Simulation summary

| Compound | Space group | Theory | Result |
|---|---|---|---|
| Ca$_5$Sn$_2$As$_6$ (calcium tin arsenide) | Pbam | r2SCAN+rVV10 and r2SCAN | electron Frohlich coupling 0.362; electron polaron binding 9.3 meV; electron polaron mass 0.17 m_e; hole Frohlich coupling 0.557; hole polaron binding 14 meV; hole polaron mass 0.38 m_e |
| CaAl2Sb2O7 | R32 | DFT-r2SCAN | electron Frohlich coupling 3.07; electron polaron binding 176 meV; hole Frohlich coupling 4.21; hole polaron binding 243 meV; mean longitudinal polar phonon 54 meV |